DFT results

WMo2ReS8 in #25, P substitutional on S (next to 1 Mo and 2 W), 12.5% P doping by r2SCAN+D3(BJ) → lattice constant a 3.190 Å, lattice constant b 11.85 Å, lattice constant c 5.502 Å, mean distance from the doped site to its 3 nearest neighbours 2.413 Å, change in volume per atom -2.967 %
WMoO6 in #99, neutral O vacancy defect (next to 1 W), periodic cell with 32 atoms by PBE → mean outward shift of the defect site's first shell of neighbours 0.521 Å, largest shift of a host atom 0.521 Å
NaZnSb in P4/nmm by PET-OMat-S (machine-learned potential) → formation energy -0.3 eV per atom
Ga2InP2As in #8, neutral Ga vacancy defect, 30-atom supercell, referenced to the pure elements by PBEsol+D3(BJ) (remark: doubtful: it includes the strain energy of another functional's geometry) → formation energy 3.9 eV
Sb2STe2 in #160, 2D slab, thickness of 2 layers by PBE0@PBE (remark: doubtful) → ionization potential 4.6 eV
MgCdZn2Te4 in Cm, (010) surface, 6.7 Å film by SevenNet-l3i5 (machine-learned potential) → surface energy 0.2 J/m²
theta-alumina (001) surface, slab thickness = 21.9 Å by PBEsol → surface energy 1.7 J/m² [experiment: Al2O3 (phase not stated): mean surface energy = 0.905 J/m² (face)]
Ta in Im-3m, (110) surface, 11.6 Å film by LDA (remark: doubtful: it includes the strain energy of another functional's geometry) → surface energy 2.7 J/m² [experiment: Ta (Im-3m): mean surface energy = 2.5 J/m² (solid-vapor, at the melting point)]
AsNbS4 in Cm, sheet, 1 layer by PBE+D3(BJ) → cleavage energy 0.4 J/m²
chromium gallium carbide MAX phase (10-10) surface in #194, slab thickness = 9.8 Å by PBEsol → density of states within about 0.2 eV of the Fermi level 0.834 states/eV per atom, spin polarisation near the Fermi level 15.97 %, largest spin moment on one atom 1.882 μB
ScNbInC (10-10) surface in #186, slab thickness = 5.6 Å by PBE → work function 4.0 eV
VTaC2 in #123 by PBEsol → bulk modulus 329 GPa